Calculated properties

| Formula | Symmetry | Case | Theory | Remark | Energy of formation [eV per atom] | observed |
|---|---|---|---|---|---|---|
| FePdNi | C2/m, monoclinic | - | RPA@PBEsol | doubtful: it includes the strain energy of another functional's geometry | -0.1 | - |
| CdHfO3 | R-3, rhombohedral | - | HSE06 | - | -2.7 | - |
| In7P4As3 | R3m, rhombohedral | ordered, space group R3m, 29% unlike pairs | MS0 | - | -0.2 | - |
| Ga3Al2N3P2 | Cm, monoclinic | - | PET-OMat-S (machine-learned potential) | - | -0.5 | - |
| SnZnSi2O6 | R3, rhombohedral | - | r2SCAN+rVV10 | - | -2.3 | - |
| thortveitite-type Cr2P2O7 | - | - | r2SCAN | - | -2.3 | - |
| Nb6Pt7 | R-3m, rhombohedral | - | OFR2 | doubtful: it includes the strain energy of another functional's geometry | -0.5 | - |
| YLi2Sn2 | P4/nmm, tetragonal | - | PBEsol | - | -0.5 | - |
| Mg2Pb2ZnSe5 | Imm2 | - | PBEsol | - | -0.7 | - |
| C7H4Br2S | P21/m, monoclinic | - | r2SCAN+rVV10 | - | 0.1 | - |
| Rb2Cd2SbBi | P4mm, tetragonal | - | LAK | doubtful: it includes the strain energy of another functional's geometry | -0.4 | - |
| Sc5HfMn4 | P4/mmm, tetragonal | - | PBEsol | - | 0.1 | - |
| Ag4AlGa3Se8 | C2 | - | r2SCAN | - | -0.6 | - |
| Pb2ZrTiO6 | Pmm2, orthorhombic | - | r2SCAN+rVV10 | doubtful: it includes the strain energy of another functional's geometry | -2.7 | - |
| Mg4PtPdGe2 | P-6m2, hexagonal | - | RPA@r2SCAN | - | -0.5 | - |
| Mg3HgSe2Te2 | Amm2, orthorhombic | - | LDA | doubtful: it includes the strain energy of another functional's geometry | -0.8 | - |
| Cu4ZnHgSn2Se6Te2 | Cm, monoclinic | - | r2SCAN | - | -0.3 | - |
| Hf2SnSiO8 | P2/m, monoclinic | - | r2SCAN | - | -3.0 | - |
| Sr2Sc2O5 | C2/m, monoclinic | - | MACE-MPA-0 (machine-learned potential) | - | -3.3 | - |
| InB2N2P | P3m1, trigonal | - | HSE06 | doubtful: it includes the strain energy of another functional's geometry | 0.0 | - |
| Li4Ga2Al2Se3S5 | P1 | - | PBEsol | - | -1.1 | - |
| Co5PdCu2 | R3m, rhombohedral | - | r2SCAN | - | 0.0 | - |
| Cu2In3Sn2 | C2/m, monoclinic | - | PET-MAD-S 1.6 (machine-learned potential) | - | 0.1 | - |
| Mg2HfAl | P4/mmm, tetragonal | - | RPA@r2SCAN | - | -0.1 | - |
| Ni3Al5 | C2/m | - | optPBE-vdW | - | -0.4 | - |
| Sr2RhCoSi2 | P-4m2 | - | PBEsol | - | -0.6 | - |
| AgBiS2 | R-3m, rhombohedral | - | PBEsol | - | -0.3 | AgBiS2 (phase not stated): formation enthalpy -118.6 kJ/mol (298 K, EMF) |
| TaSeS | R3m, rhombohedral | ordered, space group R3m, 25% unlike pairs | r2SCAN+D3(BJ) | - | -1.1 | - |
| PbCdTe2 | P4/mmm, tetragonal | - | r2SCAN | - | -0.1 | - |
| Y2TiCu6 | P6/mmm, hexagonal | - | PBEsol | - | -0.1 | - |
| Hf4ZrIr5 | P4/mmm, tetragonal | - | PBEsol | - | -0.9 | - |
| Li2HPSe4 | P1, triclinic | - | PBEsol | - | -0.5 | - |